{"formula": "Ti(0001) on an anti-CdI2-type Ta2C(0001) substrate", "xc": "r²SCAN+rVV10", "spacing [Å]": 2.44}
{"formula": "Bi(0001) on a sinoite-type Si2N2O(110) substrate", "xc": "r²SCAN+rVV10", "spacing [Å]": 2.08}
{"formula": "Rh(001) on ZnGa2O4(001) (spinel structure)", "xc": "r²SCAN+rVV10", "spacing [Å]": 1.82}
{"formula": "Cr(110) on a Ta-terminated CuAl2-type Ta2B(001) substrate", "xc": "r²SCAN+rVV10", "spacing [Å]": 2.40}
{"formula": "Sb(0001) on a scheelite-type HfGeO4(001) substrate", "xc": "r²SCAN+rVV10", "spacing [Å]": 2.82}
{"formula": "Pd(111) on TaN(11−20) (ε-TaN structure)", "xc": "r²SCAN+rVV10", "spacing [Å]": 1.94}
{"formula": "Pt(111) on Ga-ended Ti2GaC(0001) (211 MAX structure)", "xc": "r²SCAN+rVV10", "spacing [Å]": 2.09}
{"formula": "Au(001) on a Ti-terminated tetragonal perovskite-type PbTiO3(100) substrate", "xc": "r²SCAN+rVV10", "spacing [Å]": 2.45}
{"formula": "V(110) on a C40-type TaSi2(11−21) substrate", "xc": "r²SCAN+rVV10", "spacing [Å]": 1.86}
{"formula": "Na(110) on a Sr-terminated orthorhombic perovskite-type SrSnO3(010) substrate", "xc": "r²SCAN+rVV10", "spacing [Å]": 2.69}
{"formula": "Al3Sc(111) on an ilmenite-type MgTiO3(10−14) substrate", "xc": "r²SCAN+rVV10", "spacing [Å]": 1.53}
{"formula": "Mo(110) on a fluorite-type PbF2(111) substrate", "xc": "r²SCAN+rVV10", "spacing [Å]": 1.64}
{"formula": "CuPd(110) on a trigonal boria-type B2O3(01−11) substrate", "xc": "r²SCAN+rVV10", "spacing [Å]": 2.06}
{"formula": "Ni(111) on a scheelite-type PbWO4(001) substrate", "xc": "r²SCAN+rVV10", "spacing [Å]": 1.53}
{"formula": "Au(001) on an olivine-type Mg2SiO4(100) substrate", "xc": "r²SCAN+rVV10", "spacing [Å]": 2.13}
{"formula": "Ga(010) on an orthorhombic perovskite-type SrHfO3(001) substrate", "xc": "r²SCAN+rVV10", "spacing [Å]": 1.84}
{"formula": "Cd(0001) on a SnO2-terminated cubic perovskite-type BaSnO3(001) substrate", "xc": "r²SCAN+rVV10", "spacing [Å]": 2.45}
{"formula": "Fe(110) on TaN(110) (rock salt structure)", "xc": "r²SCAN+rVV10", "spacing [Å]": 1.85}
{"formula": "Os(0001) on a TiO2(110) (rutile type) substrate", "xc": "r²SCAN+rVV10", "spacing [Å]": 1.91}
{"formula": "Rh(111) on KCl(001) (rock salt structure)", "xc": "r²SCAN+rVV10", "spacing [Å]": 2.65}
{"formula": "Tl(0001) on LaScO3(010) (orthorhombic perovskite structure)", "xc": "r²SCAN+rVV10", "spacing [Å]": 2.11}
{"formula": "Cd(0001) on a lithium metasilicate-type Li2SiO3(100) substrate", "xc": "r²SCAN+rVV10", "spacing [Å]": 2.72}
{"formula": "CuZn(110) on HfC(110) (rock salt structure)", "xc": "r²SCAN+rVV10", "spacing [Å]": 2.04}
{"formula": "Pd(111) on a zircon-type ZrSiO4(100) substrate", "xc": "r²SCAN+rVV10", "spacing [Å]": 1.93}
{"formula": "Pt3Sn(111) on a thortveitite-type Y2Si2O7(110) substrate", "xc": "r²SCAN+rVV10", "spacing [Å]": 2.35}
{"formula": "Sr(111) on a ZrO2(−111) (baddeleyite type) substrate", "xc": "r²SCAN+rVV10", "spacing [Å]": 1.62}
{"formula": "Ga(010) on Mg2SiO4(100) (olivine structure)", "xc": "r²SCAN+rVV10", "spacing [Å]": 1.87}
{"formula": "Pb(111) on a B-type pentoxide-type Nb2O5(111) substrate", "xc": "r²SCAN+rVV10", "spacing [Å]": 2.41}
{"formula": "Pt(111) on a Si3N4(0001) (β-silicon nitride type) substrate", "xc": "r²SCAN+rVV10", "spacing [Å]": 1.66}
{"formula": "Sc(0001) on a Fe2P-type Pd2Si(11−21) substrate", "xc": "r²SCAN+rVV10", "spacing [Å]": 2.01}
{"formula": "Al(001) on a Si-terminated X1 oxyorthosilicate-type La2SiO5(010) substrate", "xc": "r²SCAN+rVV10", "spacing [Å]": 1.70}
{"formula": "Fe(110) on a HfO2(−111) (baddeleyite type) substrate", "xc": "r²SCAN+rVV10", "spacing [Å]": 1.46}